Calculated properties

At the DFT-PBEsol level, rhombohedral As1 B1 P1 Tl1 (#160) (ε_biax = -2% in the (11-20) plane) shows a strain along the (11-20) plane normal of 2.014 %.
According to DFT-PBE, HfTiVN3 (P3m1) (-0.8% biaxial strain in the (11-20) plane) (remark: doubtful) has a strain along the (11-20) plane normal of 0.587 %.
According to DFT-PBE, rhombohedral Co1 Mn2 Ni1 Sb2 (#160) (ε_biax = -0.8% in the (11-20) plane) has a strain along the (11-20) plane normal of 0.683 %.
At the DFT-PBE level, trigonal Mg2 S1 Te1 (#156) (ε_biax = -1.2% in the (11-20) plane) shows a strain along the (11-20) plane normal of 1.223 %.
According to DFT-PBEsol, EuGe2-type calcium disilicide (ε_biax = -1.5% in the (11-20) plane) has a strain along the (11-20) plane normal of 0.987 %.
According to PBE+D3(BJ), CuP2SbSe6 (P-31c) (+0.8% biaxial strain in the (11-20) plane) has a strain along the (11-20) plane normal of -0.541 %.
According to DFT-PBEsol, trigonal Mo1 N4 Nb2 Zr1 (#164) (ε_biax = +1% in the (11-20) plane) has a strain along the (11-20) plane normal of -0.742 %.
According to DFT-PBEsol, wurtzite cadmium oxide (ε_biax = +2% in the (11-20) plane) has a strain along the (11-20) plane normal of -2.808 %.